First-principles data

| formula | space group | theory | magnetic moment per atom [μB/atom] |
|---|---|---|---|
| UOs2Si2 | I4/mmm | DFT (PBEsol) | 0.00 |